{"compound": "AlB2-type NbB₂", "method": "WC", "N(E) within ~0.2 eV of E_F [states/eV per atom]": 0.346, "⟨v_F⟩ [10⁵ m/s]": 8.161}
{"compound": "Co₂CuAl", "space_group": "I4/mmm, no. 139", "method": "WC", "N(E) within ~0.2 eV of E_F [states/eV per atom]": 1.472, "⟨v_F⟩ [10⁵ m/s]": 2.068, "spin polarization near the Fermi level [%]": -74.51, "largest on-site spin moment [Bohr magnetons]": 1.046}
{"compound": "BaTeSe2", "space_group": "P4mm", "system": "-1% biaxial strain in the (001) plane", "method": "WC", "remark": "doubtful: the k-points may have missed a band edge, or a crossing of bands", "N(E) within ~0.2 eV of E_F [states/eV per atom]": 0.019}
{"compound": "CuHSe", "space_group": "P1̄, no. 2", "method": "r2SCAN+D3(BJ)", "N(E) within ~0.2 eV of E_F [states/eV per atom]": 0.598}
{"compound": "IrAg₂In₃", "space_group": "P2/m, no. 10", "method": "LAK", "N(E) within ~0.2 eV of E_F [states/eV per atom]": 0.380}
{"compound": "Hf2PtTe6", "space_group": "P-3m1", "method": "MS0", "N(E) within ~0.2 eV of E_F [states/eV per atom]": 0.259}
{"compound": "Nb4B2SnAs", "space_group": "P-6m2", "method": "TM", "N(E) within ~0.2 eV of E_F [states/eV per atom]": 0.397}
{"compound": "YTiPtPd", "space_group": "F4̄3m, no. 216", "system": "lattice fixed to that of YScPtPd", "method": "optB86b-vdW", "N(E) within ~0.2 eV of E_F [states/eV per atom]": 1.238, "⟨v_F⟩ [10⁵ m/s]": 2.914}